DFT results

compound; symmetry; system; theory; remark; overall reaction energy per atom removed [eV]
β-ZrF4(-111); -; reaction Zr* + 4 F* + 2 CH3OH(g) → Zr vacancy + ZrF2(OCH3)2(g) + 2 HF(g) at a top Zr atom (originally bonded to 6 F), 1.80 nm² cell; RPBE//r2SCAN+rVV10; r2SCAN+rVV10 missed its lab check on which materials etch; 1.45
bulk ZnO; P63mc; etch reaction ZnO(s) + 2 HCl(g) + CH3CN(g) → ZnCl2(CH3CN)(g) + H2O(g); RPBE//r2SCAN+rVV10; only r2SCAN+rVV10 has a lab check's verdict; -1.20
CdF2 (bulk); Fm-3m; etch reaction CdF2(s) + CH4(g) → CdF(CH3)(g) + HF(g); RPBE//r2SCAN+rVV10; only r2SCAN+rVV10 has a lab check's verdict; 1.95
beta-ZrF4 (100); -; reaction Zr* + 4 F* + 2 pyridine(g) → Zr vacancy + ZrF4(py)2(g) (py = pyridine) at a top Zr atom (originally bonded to 6 F), 1.54 nm² cell; rev-vdW-DF2//r2SCAN+rVV10; not checked against measurements; 0.66
(10-14) NiCl2 surface; -; reaction Ni* + 2 Cl* + CH3COOH(g) → Ni vacancy + NiCl(CH3COO)(g) + HCl(g) at a top Ni atom (originally bonded to 5 Cl), 1.44 nm² cell; ωB97M-V//r2SCAN+rVV10; r2SCAN+rVV10 missed its lab check on which materials etch; 3.57
amorphous HfF4; -; reaction Hf* + 4 F* + 2 SiCl4(g) → Hf vacancy + HfF2Cl2(g) + 2 SiFCl3(g) at a top Hf atom (originally bonded to 6 F), 1.39 nm² cell; ωB97M-V//r2SCAN+rVV10; "r2SCAN+rVV10 missed its lab check on which materials etch; one site of one small amorphous model"; 2.37
fluorinated m-ZrO2(-111) with 18.0 F/nm²; -; reaction Zr* + 4 F* + 3 Zn(C2H5)2(g) → Zr vacancy + ZrF(C2H5)3(g) + 3 ZnF(C2H5)(g) at a top Zr atom (originally bonded to already come out onto the surface, 6.4 Å from its site, and has 6 F), in a rebuilt form of the surface, 1.33 nm² cell; HSE06-D3(BJ)//r2SCAN+rVV10; "r2SCAN+rVV10 missed its lab check on which materials etch; the surface has many rebuilt forms, and lower ones may exist; the surface is metastable, as it has a lower form"; 6.09
α-AlF3(01-12) with one extra AlF3 formula unit; -; reaction Al* + 3 F* + 3 CH3SH(g) → Al(SCH3)3(g) + 3 HF(g) at the added Al atom (originally bonded to 5 F), 1.92 nm² cell; ωB97M-V//r2SCAN+rVV10; r2SCAN+rVV10 missed its lab check on which materials etch; 5.61
(0001) LaF3 surface; -; reaction La* + 3 F* + 3 Hacac(g) → La vacancy + La(acac)3(g) + 3 HF(g) at a top La atom (originally bonded to 9 F), 1.33 nm² cell; ωB97M-V//r2SCAN+rVV10; r2SCAN+rVV10 missed its lab check on which materials etch; 5.52
adsorbate-free amorphous HfO2; -; reaction Hf* + 4 Hhfac(g) → Hf vacancy holding 4 H + Hf(hfac)4(g) at a top Hf atom (originally bonded to 5 O), 1.19 nm² cell; RPBE//r2SCAN+rVV10; "r2SCAN+rVV10 missed its lab check on which materials etch; one patch of a glass that a learned potential made"; -2.53
bulk GaF3; R-3c; etch reaction GaF3(s) + PMe3(g) → GaF3(PMe3)(g); HSE06-D3(BJ)//r2SCAN+rVV10; only r2SCAN+rVV10 has a lab check's verdict; 0.74
MgCl2 (bulk); R-3m; etch reaction MgCl2(s) + Hacac(g) → MgCl(acac)(g) + HCl(g); RPBE//r2SCAN+rVV10; only r2SCAN+rVV10 has a lab check's verdict; 1.00
bulk ZnCl2; Pna21; etch reaction ZnCl2(s) + 2 HCOOH(g) → Zn(HCOO)2(g) + 2 HCl(g); rev-vdW-DF2//r2SCAN+rVV10; only r2SCAN+rVV10 has a lab check's verdict; 2.17
fluorinated Y2O3(111) surface of the bixbyite phase at a F coverage of 3.1 nm⁻²; -; reaction Y* + 3 F* + Hacac(g) → Y vacancy + YF2(acac)(g) + HF(g) at a top Y atom (originally bonded to 3 O and 3 F), 1.94 nm² cell; ωB97M-V//r2SCAN+rVV10; r2SCAN+rVV10 missed its lab check on which materials etch; 8.12
ScF3(100) at its fivefold site; -; reaction Sc* + 3 F* + Si(CH3)3(OCH3)(g) → Sc vacancy + ScF2(OCH3)(g) + SiF(CH3)3(g) at a top Sc atom (originally bonded to 5 F), 1.62 nm² cell; RPBE//r2SCAN+rVV10; "r2SCAN+rVV10 missed its lab check on which materials etch; the vacancy's form may be peculiar to r2SCAN+rVV10"; 4.54
fluorinated bixbyite In2O3(111), with 3.4 F per nm²; -; reaction In* + 3 F* + 2 HBr(g) → In vacancy + InFBr2(g) + 2 HF(g) at a top In atom (originally bonded to 3 O and 3 F), 1.78 nm² cell; r2SCAN+rVV10; this method missed its lab check on which materials etch; 4.93
(01-12) InF3 surface; -; reaction In* + 3 F* + 3 C2H6(g) → In vacancy + In(C2H5)3(g) + 3 HF(g) at a top In atom (originally bonded to 6 F), 1.17 nm² cell; ωB97M-V//r2SCAN+rVV10; r2SCAN+rVV10 missed its lab check on which materials etch; 7.59
(10-14) CoCl2 surface; -; reaction Co* + 2 Cl* + 2 pyridine(g) → Co vacancy + CoCl2(py)2(g) (py = pyridine) at a top Co atom (originally bonded to 5 Cl), 1.49 nm² cell; rev-vdW-DF2//r2SCAN+rVV10; not checked against measurements; -0.34
(110) ZnF2 surface; -; reaction Zn* + 2 F* + 2 HCOOH(g) → Zn vacancy + Zn(HCOO)2(g) + 2 HF(g) at a top Zn atom (originally bonded to 5 F), 1.65 nm² cell; ωB97M-V//r2SCAN+rVV10; r2SCAN+rVV10 missed its lab check on which materials etch; 3.34
amorphous Al2O3 (7.2 F nm⁻²); -; reaction Al* + 3 F* + Hhfac(g) → Al vacancy + AlF2(hfac)(g) + HF(g) at a top Al atom (originally bonded to 2 O and 2 F), 1.11 nm² cell; rev-vdW-DF2//r2SCAN+rVV10; "r2SCAN+rVV10 missed its lab check on which materials etch; one patch of a glass that a learned potential made; the surface is metastable, as it has a lower form"; 1.96
fluorinated rutile SnO2(110) (9.3 F/nm²); -; reaction Sn* + 4 F* + 3 SiH4(g) → Sn vacancy + SnH3F(g) + 3 SiH3F(g) at a top Sn atom (originally bonded to 5 O and 1 F), 1.29 nm² cell; r2SCAN+rVV10; "this method missed its lab check on which materials etch; sensitive to the slab's thickness"; 3.58
adsorbate-free β-Ga2O3(010); -; reaction Ga* + 3 CH3COOH(g) → Ga vacancy holding 3 H + Ga(CH3COO)3(g) at a top Ga atom (originally bonded to 3 O), 1.37 nm² cell; HSE06-D3(BJ)//r2SCAN+rVV10; "r2SCAN+rVV10 missed its lab check on which materials etch; the surface is metastable, as it has a lower form"; -3.40
adatom-bearing Ir(111); -; reaction Ir* + 2 HCl(g) + 3 CO(g) → IrCl2(CO)3(g) + H2(g) at the added Ir atom (originally bonded to 3 Ir), 1.59 nm² cell; RPBE//r2SCAN+rVV10; "not checked against measurements; its electronic state is in doubt"; -3.02
bulk LiF; Fm-3m; etch reaction LiF(s) + NMe3(g) → LiF(NMe3)(g); rev-vdW-DF2//r2SCAN+rVV10; only r2SCAN+rVV10 has a lab check's verdict; 1.91
adatom-bearing Mo(110); -; reaction Mo* + 6 CO(g) → Mo(CO)6(g) at the added Mo atom (originally bonded to 4 Mo), 1.75 nm² cell; RPBE//r2SCAN+rVV10; not checked against measurements; -5.31
(010) YF3 surface; -; reaction Y* + 3 F* + HI(g) → Y vacancy + YF2I(g) + HF(g) at a top Y atom (originally bonded to 8 F), 1.66 nm² cell; RPBE//r2SCAN+rVV10; r2SCAN+rVV10 missed its lab check on which materials etch; 3.59
bulk Co; P63/mmc; etch reaction Co(s) + 2 HCl(g) + NH3(g) → CoCl2(NH3)(g) + H2(g); r2SCAN+rVV10; -; -0.33
(110) MgF2 surface; -; reaction Mg* + 2 F* + 2 NH3(g) → Mg vacancy + MgF2(NH3)2(g) at a top Mg atom (originally bonded to 5 F), 1.58 nm² cell; RPBE//r2SCAN+rVV10; not checked against measurements; 2.57
(001) CuCl2 surface; -; reaction Cu* + 2 Cl* + 2 CH4(g) → Cu vacancy + Cu(CH3)2(g) + 2 HCl(g) at a top Cu atom (originally bonded to 4 Cl), 1.67 nm² cell; RPBE//r2SCAN+rVV10; "r2SCAN+rVV10 missed its lab check on which materials etch; a lower magnetic state may exist; its electronic state is in doubt"; 4.19
NiF2 (bulk); P42/mnm; etch reaction NiF2(s) + Hacac(g) → NiF(acac)(g) + HF(g); r2SCAN+rVV10; -; 2.70
amorphous-phase HfOF2; -; reaction Hf* + 4 F* + Al(CH3)3(g) → Hf vacancy + HfF3(CH3)(g) + AlF(CH3)2(g) at a top Hf atom (originally bonded to 6 F), 1.39 nm² cell; RPBE//r2SCAN+rVV10; "r2SCAN+rVV10 missed its lab check on which materials etch; one site of one small amorphous model"; 0.90